Simulation summary

At the DFT (PBE) level, a (11-20)-oriented surface of ScInN2 (space group R-3m, #166) (slab thickness = 4.9 Å) shows a mean nearest-neighbour (NN) spacing of 2.209 Å, a height difference between the highest and lowest nuclei in the film of 3.374 Å and a shortest nearest-neighbor distance of 2.090 Å.